## hydroxylated (101) surface of α-cristobalite SiO$_2$, 4.9 OH nm⁻², all single silanols, reaction O-SiMe2(NMe2)* + NH2 → O-SiMe2(NMeCH2)* + NH3 (hydrogen abstraction by a radical; following O-H* + SiMe2(NMe2)2 → O-SiMe2(NMe2)* + HNMe2; the grafted Si is bonded to one O of the surface), slab model with a 1.63 nm² lateral cell
HSE06-D3(BJ)//r²SCAN+rVV10 results
remark: not checked against measurements; depends on whether the radical takes a hydrogen bond
barrier height referenced to the adsorbed state: 0.14 eV
apparent activation energy (TS relative to the separated reactants): 0.04 eV
reverse reaction barrier relative to the adsorbed product state: 0.84 eV
overall energy barrier including desorption (largest rise from any state to a later one): 0.17 eV

## Lu-doped wurtzite Ga$_{0.75}$Sc$_{0.25}$N with Lu on 4.17% of cation sites, zero stress, one Ga$_{34}$Sc$_{12}$Lu$_2$N$_{48}$ special quasirandom structure (SQS)
HSE06 results
remark: this method missed its lab check
computed energy gap (counting any defect levels): 3.61 eV

## a-InGaZnO (In:Ga:Zn = 1:4:1), O atom (bonded to 2 In and 1 Zn; to 2 In, 1 Ga and 1 Zn without the defect; 3.93 Å from the defect) at an O vacancy holding one H (charge -1; as H on metal; the missing O was bonded to 3 Ga; nearest metals Ga at 1.8 Å, Ga at 2.0 Å, Ga at 2.3 Å, In at 2.8 Å and Ga at 2.9 Å)
LAK on r²SCAN geometries results
remark: such values missed their lab check; a learned potential made the glass; metals trap two of the electrons, and in HSE06 such forms are almost never as stable as charge +1; includes a lasting rearrangement of the glass
¹⁷O quadrupolar coupling constant C_Q: 4.65 MHz

## Te–Tl pair (neutral atoms, isolated), lowest state found, head-on (180° c.m. scattering), c.m. energies
scalar-relativistic r²SCAN results
remark: not checked against measurements; lacks spin-orbit coupling, which matters here
minimum interatomic separation R$_{min}$ in a collision at 1 eV: 2.080 Å
minimum interatomic separation R$_{min}$ in a collision at 3 eV: 1.988 Å
minimum interatomic separation R$_{min}$ in a collision at 10 eV: 1.803 Å
minimum interatomic separation R$_{min}$ in a collision at 30 eV: 1.573 Å
minimum interatomic separation R$_{min}$ in a collision at 100 eV: 1.292 Å